Compound	Symmetry	System	Method	Remark	Result
initially bare RuAl(110), after adsorbing 8.0 N per nm²	-	1.00 nm² cell	r2SCAN+rVV10	r2SCAN+rVV10's magnetism here may be an artefact; this coverage is unstable against its neighbours, or a lower structure was missed	number of severed backbonds in the slab cell 0.0
zinc-blende GeSi	F-43m	ruthenium substituting for germanium	HSE06	a further charge may be stable	maximum stable charge state, q_max 0.00 e; lower limit of the stable charge states -1 e